| Crystal | Symmetry | Functional | Remark | Bulk-to-shear modulus ratio | P-wave velocity VP [km/s] | Sound velocity vT (shear mode) [km/s] | Mean sound velocity vm [km/s] | TD [K] | κph,min [W/mK] |
|---|---|---|---|---|---|---|---|---|---|
| monoclinic Ba2Y3S6 (barium yttrium sulfide) | C2/m | r2SCAN+rVV10 | metallic, and in good metals electrons carry most of the heat | 1.70 | 5.06 | 2.90 | 3.22 | 318 | 0.66 |
| tetragonal intermetallic TaCo2Ni | P4/mmm | r²SCAN | metallic, and in good metals electrons carry most of the heat | 1.80 | 5.90 | 3.33 | 3.71 | 484 | 1.3 |
| tetragonal Hf2Pt2GaSb (hafnium platinum gallium antimonide) | I-42d | r²SCAN | - | 2.27 | 4.37 | 2.30 | 2.57 | 280 | 0.67 |
| orthorhombic NH4V(HPO3)2 | Cmc2_1 | r2SCAN+U+rVV10 | - | 1.90 | 6.23 | 3.47 | 3.86 | 542 | 1.6 |
| tetragonal ThRu2Ge2 (thorium ruthenium germanide) | I4/mmm | r²SCAN | metallic, and in good metals electrons carry most of the heat | 2.08 | 5.04 | 2.72 | 3.04 | 344 | 0.84 |
| rhombohedral intermetallic NiPt2Sn4 | R-3m | r²SCAN | metallic, and in good metals electrons carry most of the heat | 2.73 | 4.06 | 2.01 | 2.26 | 246 | 0.60 |
| monoclinic Ni(SeO3)2 | P2_1/c | r2SCAN+U | - | 1.46 | 4.65 | 2.79 | 3.08 | 390 | 1.0 |
| cubic intermetallic Ta3Al2 | P4_132 | r²SCAN | metallic, and in good metals electrons carry most of the heat | 1.70 | 5.26 | 3.02 | 3.35 | 390 | 0.96 |
| tetragonal intermetallic La2Ir3AuGa4 | P-4m2 | r²SCAN | metallic, and in good metals electrons carry most of the heat | 5.81 | 3.77 | 1.41 | 1.60 | 178 | 0.51 |
| hexagonal ordered Sc5As1.5P1.5 | P-62m | r²SCAN | metallic, and in good metals electrons carry most of the heat | 1.49 | 6.66 | 3.97 | 4.39 | 493 | 1.2 |
| tetragonal intermetallic SrCdBi2 | I4/mmm | r2SCAN+rVV10 | metallic, and in good metals electrons carry most of the heat | 1.57 | 2.90 | 1.70 | 1.88 | 179 | 0.36 |
| rhombohedral intermetallic YRh4Ga3 | R-3m | r²SCAN | metallic, and in good metals electrons carry most of the heat | 2.85 | 4.86 | 2.38 | 2.67 | 322 | 0.88 |
| tetragonal intermetallic La2MgPd3Zn4 | P-4m2 | r²SCAN | metallic, and in good metals electrons carry most of the heat | 3.55 | 3.95 | 1.79 | 2.02 | 222 | 0.57 |
| cubic Y2Pt2S7 (yttrium platinum sulfide) | Fd-3m | r²SCAN | - | 2.14 | 5.50 | 2.95 | 3.29 | 358 | 0.85 |
| CaLaTe2 | P4/mmm | r2SCAN+rVV10 | metallic, and in good metals electrons carry most of the heat | 1.83 | 4.03 | 2.27 | 2.52 | 234 | 0.46 |
| rhombohedral MnTi(SO4)3 | R3c | r2SCAN+U | - | 1.85 | 5.97 | 3.34 | 3.72 | 461 | 1.2 |
| orthorhombic Dy2TiO5 (dysprosium titanium oxide) | Pnma | r²SCAN | - | 2.08 | 5.95 | 3.22 | 3.59 | 451 | 1.2 |
| triclinic V4O3F9 | P1 | r2SCAN+U | - | 0.67 | 5.07 | 3.58 | 3.88 | 498 | 1.3 |
| Co3MnN4 | I-42m | r²SCAN | metallic, and in good metals electrons carry most of the heat | 2.44 | 6.33 | 3.26 | 3.65 | 506 | 1.6 |
| triclinic RhV4S8 (rhodium vanadium sulfide) | P-1 | r²SCAN | - | 1.51 | 5.74 | 3.40 | 3.77 | 436 | 1.1 |
| Pd4InBi | C2/m | r²SCAN | metallic, and in good metals electrons carry most of the heat | 6.10 | 3.62 | 1.33 | 1.51 | 172 | 0.52 |
| monoclinic AuScTe2 (gold scandium telluride) | P2_1/c | r2SCAN+rVV10 | - | 2.10 | 2.42 | 1.31 | 1.46 | 143 | 0.30 |
| Sc8CO3N4 | R-3m | r²SCAN | metallic, and in good metals electrons carry most of the heat | 1.31 | 9.62 | 5.92 | 6.53 | 864 | 2.4 |
| rhombohedral intermetallic Mg4Au3Bi | R-3m | r²SCAN | metallic, and in good metals electrons carry most of the heat | 3.27 | 3.12 | 1.46 | 1.64 | 179 | 0.45 |